CoNi$_{3}$Si$_{8}$ (Cmmm), (001) biaxial strain, ε = +3% by GGA-PBEsol → density of states within about 0.4 eV of the Fermi level 0.252 states/eV per atom
Zn$_{3}$As$_{2}$O$_{8}$ (C2/c), fixed Zn$_{3}$P$_{2}$O$_{8}$ cell by HSE06@PBE → calculated band gap 4.2 eV
Hf$_{4}$Co$_{7}$Ge$_{6}$ (Im$\bar{3}$m), +2.4% equibiaxial strain in (110), other strain components zero by r²SCAN → calculated band gap 0.0 eV
MoSe$_{2}$, freestanding sheet by r²SCAN → calculated band gap 1.5 eV
BaSrTi$_{2}$O$_{6}$ (P4/mmm), (100) biaxial strain, ε = -2.4% by GGA-PBE → volume 12 Å³/atom
V$_{4}$TaC$_{5}$ (I4/mmm) by WC → density of states within about 0.2 eV of the Fermi level 0.534 states/eV per atom
Mn2SeSO8 (Amm2, no. 38), ferromagnetic order by rSCAN → largest spin moment on one atom 4.476 μB
FeCoPt (Imm2), -1% axial strain in the [010] direction by GGA-PBEsol → density of states within about 0.2 eV of the Fermi level 1.119 states/eV per atom, mean Fermi velocity 2.706 10⁵ m/s, spin polarisation near the Fermi level -61.55 %, largest spin moment on one atom 2.702 μB, energy relative to the unstrained cell 0.395 meV/atom, uniaxial stress, positive in tension -1.053 GPa
Sn$_{3}$Se$_{5}$S, freestanding sheet by HSE06@PBE (remark: doubtful) → electron affinity 5.0 eV
ZrSe2 (P63/mmc) by PBE+D3(BJ) → volume 24 Å³/atom
SnGeSi2O8 (P1), +0.5% biaxial strain in the (001) plane by GGA-PBE → longest distance from Sn to its first shell of neighbours 1.976 Å, strain normal to the (001) plane -0.136 %
InGaAsSb (Pmm2), +3% equibiaxial strain in (001), other strain components zero by LAK → energy relative to the unstrained cell 16.80 meV/atom, mean in-plane stress, positive in tension 2.753 GPa
LaTaN$_{2}$F$_{2}$ (Cmc2$_{1}$), strained +3.38% in shear between [001] and [010] by HSE06@PBE → calculated smallest direct gap 4.273 eV
trirutile-type Li$_{2}$TiF$_{6}$ by B3LYP → calculated band gap 6.8 eV
Mg3Zn4O7 (Imm2) by GGA-PBEsol → hole mass (harmonic mean over directions) 1.165 m_e
CsSr$_{2}$AsCl$_{2}$ (P$\bar{6}$m2) by r²SCAN → calculated band gap 0.7 eV
Fe$_{3}$Rh$_{3}$AsP$_{2}$ (Pm), +0.75% axial strain in the [010] direction by MACE-MPA-0 (machine-learned potential) → volume 13 Å³/atom
CuCdSe$_{2}$ (R3m) by r²SCAN → energy of formation -0.4 eV/atom
GaAlO$_{3}$ (R3m), (0001) biaxial strain, ε = -1% by TPSS → hole mass (harmonic mean over directions) 0.788 m_e, energy relative to the unstrained cell 3.602 meV/atom, mean in-plane stress, positive in tension -5.432 GPa
Co$_{3}$NiTi$_{4}$ (Im$\bar{3}$m) by GGA-PBE → density of states within about 0.2 eV of the Fermi level 1.122 states/eV per atom, spin polarisation near the Fermi level 14.42 %, largest spin moment on one atom 0.869 μB
B2 TiCu (Pm$\bar{3}$m) by LDA (remark: doubtful) → density of states within about 0.2 eV of the Fermi level 1.638 states/eV per atom, spin polarisation near the Fermi level -0.06 %
Tb$_{2}$MnAl$_{12}$ (P4/nbm) by GGA-PBE → volume 19 Å³/atom
Pt$_{3}$PdSi$_{2}$ (Amm2) by MACE-MPA-0 (machine-learned potential) → volume 15 Å³/atom
KScHf$_{2}$O$_{6}$ (Amm2) by GGA-PBEsol (remark: doubtful) → mean electron mass 1.86 m_e
rhombohedral Ni3Se2 (R32), -0.5% biaxial strain in the (0001) plane by revPBE → density of states within about 0.2 eV of the Fermi level 0.406 states/eV per atom
MgSiO$_{3}$ (R32) by r²SCAN (remark: doubtful) → hole mass (harmonic mean over directions) 2.622 m_e
YB$_{6}$ (Pm$\bar{3}$m) by GGA-PBEsol → energy of formation -0.4 eV/atom
Sr6SiGeO2 (Pmma), Pmma order with 67% unlike pairs by AM05 (remark: doubtful: it includes the strain energy of another functional's geometry) → energy relative to the Imm2 order -0.040 meV/atom
GeSb2Se2Te2, sheet, +2.25% uniaxial strain along a shortest lattice vector by WC (remark: doubtful) → ionization energy 5.8 eV
HfGeO$_{4}$ (C2/m) by r²SCAN → mean electron mass 0.49 m_e
alpha-quartz SiO$_{2}$, +1.5% axial strain in the [0001] direction by GGA-PBEsol → energy relative to the unstrained cell 0.631 meV/atom, uniaxial stress, positive in tension 1.347 GPa
In$_{2}$TeSe (R3m) by LDA (remark: doubtful) → elastic constant C44 9.98 GPa, Poisson's ratio (Hill average) 0.280